With HSE, we obtain for a neutral Rh-on-In antisite in LaRhIn (P31m) (27-atom cell) an average DOS within approximately ±0.4 eV of the Fermi level of 0.586 states/eV per atom.
With r2SCAN+rVV10, we obtain for a neutral Rh vacancy in RhNi3Ge4 (Pm) (32-atom cell) an average DOS within approximately ±0.4 eV of the Fermi level of 0.304 states/eV per atom.
With GGA-PBEsol, we obtain for La substituting for Sc in Sc4TiN4 (I4/m) (1 in 16) an average DOS within approximately ±0.4 eV of the Fermi level of 0.423 states/eV per atom.
With HSEsol, we obtain for monoclinic PdSe6Ta2 (C2/m) an average DOS within approximately ±0.4 eV of the Fermi level of 0.110 states/eV per atom.